First-principles data

compound	symmetry	system	theory	remark	result
AgCuIn2Te4	I-42m	+2% biaxial strain in the (001) plane	DFT-HSE06	-	theoretical band gap 0.59 eV
ordered Ga0.5Al0.5N	Pmn21	-4.5% biaxial strain in the (001) plane	DFT-PBEsol	-	energy relative to the unstrained cell 68.43 meV/atom; mean in-plane stress, positive in tension -23.36 GPa
ordered CdSiP0.5Sb0.5As	C2	+1% uniaxial strain along [010]	DFT-PBEsol	-	volume 24.4 Å³ per atom
ordered In0.8Ga0.2As0.6Sb0.4	R3m	at 1.5 GPa	PET-OMat-S (machine-learned potential)	-	volume 30.3 Å³ per atom
Ag2In3	P-3m1	-	vdW-DF2	-	energy of formation 0.02 eV per atom
Hf2GaBi3	P-4m2	-	r²SCAN+SOC	-	density of states within about 0.2 eV of the Fermi level 0.333 states/eV per atom
AgBrCl	P2/m	-	rVV10	-	density of states within about 0.4 eV of the Fermi level 0.665 states/eV per atom
Ga2ZnGeN4	I-4	-	DFT-r2SCAN	without LO-TO splitting	top optical phonon 719 cm⁻¹
Sc2InYN4	Cmmm	-	DFT-r2SCAN	-	volume 12.6 Å³ per atom
LuInC3N6	R3	-	DFT-PBEsol	-	static permittivity 9.2
ScRh3B2	P6/mmm	-	PBEsol+SOC	-	density of states within about 0.2 eV of the Fermi level 0.467 states/eV per atom
Sc2HfC2	Immm	-	OFR2	-	density of states within about 0.2 eV of the Fermi level 0.362 states/eV per atom
Al3As2Sb	P3m1	-	PBEsol+D3	-	volume 25.0 Å³ per atom
CaBeF4	I41/a	+5.4% shear strain between [110] and [001]	DFT-PBEsol	without LO-TO splitting	top optical phonon 773 cm⁻¹
Hf2NbAl	P4/mmm	-	MACE-MPA-0 (machine-learned potential)	-	elastic constant C44 91.15 GPa; Poisson's ratio (Hill average) 0.316; longitudinal speed of sound in a polycrystal 4.519 km/s; transverse speed of sound in a polycrystal 2.345 km/s; elastic Debye temperature 292.0 K
HfPb2SiO8	I-4m2	-	DFT-PBEsol	without LO-TO splitting	top optical phonon 918 cm⁻¹
OsTeSe	Pmn21	-	DFT-PBEsol	-	mean electron mass 0.42 electron masses
SrMgTe2	R-3m	-	DFT (LDA)	-	elastic Debye temperature 240.6 K
TlInTeS4	I-4	-	DFT-PBEsol	-	transverse speed of sound in a polycrystal 1.528 km/s; elastic Debye temperature 170.1 K
CsMg2Cd2As3	P4mm	-	DFT-r2SCAN	-	volume 27.5 Å³ per atom
LiBaAs	P-6m2	-	DFT-PBEsol	-	lattice constant a 4.481 Å; lattice constant c 4.516 Å; density 4.635 g/cm³; mean distance to the nearest neighbour 2.869 Å
PdO2	P63mc	+1.5% biaxial strain in the (0001) plane	PET-OMat-S+D3(BJ) (machine-learned potential)	-	energy relative to the unstrained cell 5.372 meV/atom; mean in-plane stress, positive in tension 4.918 GPa
Ga5Si	P-62m	on the lattice of Al5Si	DFT-HSE06	-	density of states within about 0.2 eV of the Fermi level 0.319 states/eV per atom
Ti3MoW2Ge2Si	Amm2	-	DFT-PBEsol	-	volume 15.1 Å³ per atom